Simulation summary

Within DFT (PBEsol), Ba1 Cl4 Pb1 (P4/mmm) is found to have an effective mass of electrons of 0.43 mₑ.
Within r²SCAN+D4, PoAlGaO4 (I-4m2) is found to have an effective mass of electrons of 0.49 mₑ.
Within DFT (PBEsol), As1 Br2 Sb1 Sr4 (P2/m) (remark: doubtful) is found to have an effective mass of electrons of 0.28 mₑ.
Within DFT (PBEsol), Al1 In2 N4 Y1 (Cmmm) is found to have an effective mass of electrons of 0.12 mₑ.
Ca4SnPbTe6 (C2/m) was studied in DFT (PBEsol) (remark: doubtful), where its effective mass of electrons equals 0.14 mₑ.
Br2 Ga1 I1 (C2/m) was studied in MGGAC, where its effective mass of electrons equals 2.80 mₑ.
Within r2SCAN meta-GGA, S1 Se3 Sn5 Te1 (R3m) (remark: doubtful: the gap is so narrow that the bands may be inverted) is found to have an effective mass of electrons of 0.14 mₑ.
Within r2SCAN meta-GGA, Cd5 Pb1 Se4 Te2 (P3m1) is found to have an effective mass of electrons of 0.18 mₑ.
Within r2SCAN meta-GGA, Ag1 Ba1 Na1 S2 Sn1 Te2 (C2) is found to have an effective mass of electrons of 0.57 mₑ.
PbNb2O6 (C2/m) was studied in r2SCAN meta-GGA, where its effective mass of electrons equals 1.01 mₑ.
BaMgAu2V2O8 (P-3) was studied in DFT (PBEsol), where its effective mass of electrons equals 0.82 mₑ.
Ca1 Cd2 Na2 Te4 (C2/m) was studied in r2SCAN meta-GGA, where its effective mass of electrons equals 0.24 mₑ.
ZnCN2 (R-3m) was studied in DFT (PBEsol), where its effective mass of electrons equals 0.69 mₑ.
Within MVS, LuScS2F2 (Imma) is found to have an effective mass of electrons of 0.48 mₑ.
Al1 Ga1 N6 Y4 (C2/m) was studied in TASK, where its effective mass of electrons equals 0.36 mₑ.
Al4 As5 P3 Sr6 (P1) was studied in r2SCAN meta-GGA, where its effective mass of electrons equals 0.69 mₑ.